Calculated properties

| Compound | Symmetry | System | Method | Result |
|---|---|---|---|---|
| ordered Sc0.25Al0.75N | Amm2 | at 20 GPa | PBEsol | lowest optical phonon at the zone centre (negative if imaginary) 157.6 cm⁻¹; mean lattice thermal conductivity at 300 K 76.72 W/(m K); mean lattice thermal conductivity at 300 K with a single isotope of each element 76.78 W/(m K) |
| MgGa4 | I4/m | - | BLYP | density of states within about 0.2 eV of the Fermi level 0.436 states/eV per atom |
| TaCu3 | P-6m2 | - | r2SCAN | density 11.38 g/cm³; mean distance to the nearest neighbour 2.570 Å; lattice constant a 2.716 Å; lattice constant c 8.487 Å; mean distance from the Cu site to its 12 nearest neighbours 2.658 Å |
| AgAl7 | Cmmm | lattice parameters set to CuAl7 values | r2SCAN | electron-phonon coupling constant λ 0.368; electrons' mean free path at 300 K 17.06 nm |
| HfSi | Cmcm | - | r2SCAN | density of states within about 0.2 eV of the Fermi level 0.248 states/eV per atom; shear modulus (Hill average) 100.3 GPa; Young's modulus (Hill average) 249.7 GPa; energy relative to the Pnma structure 3.79 meV/atom; Poisson's ratio (Hill average) 0.245; longitudinal speed of sound in a polycrystal 5.398 km/s |
| Pd2AgZn | Fm-3m | at 16 GPa | PBEsol | density of states within about 0.2 eV of the Fermi level 0.171 states/eV per atom; mean Fermi velocity 10.23 10⁵ m/s |
| Ca3Al4Sn2 | P-62m | - | r2SCAN | volume 23.8 Å³ per atom |
| CsSnF2Br | Cm | +1.5% uniaxial strain along [010] | DD-PBE0 | calculated band gap 5.13 eV |
| Zr2TaSiC4 | P3m1 | biaxially strained by -1.5% in the (11-20) plane | AM05 | density of states within about 0.2 eV of the Fermi level 0.393 states/eV per atom |
| beta-tin Ge | I41/amd | - | HSE06 | density of states within about 0.4 eV of the Fermi level 0.343 states/eV per atom; highest zone-centre vibration of the computed cell 173.2 cm⁻¹ |
| La2CuSi | Pmm2 | - | LDA | density of states within about 0.2 eV of the Fermi level 0.776 states/eV per atom; mean Fermi velocity 2.486 10⁵ m/s |
| ordered VMo0.75W0.25 | Fmmm | - | RPA@r2SCAN | energy of mixing from VMo and VW in the Cmmm structure 1.056 meV/atom |
| ordered Mo0.5W0.5SiC2 | P3m1 | - | AM05 | density of states within about 0.2 eV of the Fermi level 0.439 states/eV per atom |
| In2SnS5 | P1 | - | LDA | volume 27.1 Å³ per atom |
| IrCuAl2 | Fm-3m | - | r2SCAN | density of states within about 0.2 eV of the Fermi level 0.345 states/eV per atom; mean Fermi velocity 8.508 10⁵ m/s; Drude plasma energy (mean over directions) 7.351 eV; resistivity times mean free path, ρλ (mean over directions) 8.474 10⁻¹⁶ Ω m² |
| MgCd2Sb2 | P-3m1 | lattice parameters set to MgCd2As2 values | HSE06 | density of states within about 0.2 eV of the Fermi level 0.098 states/eV per atom |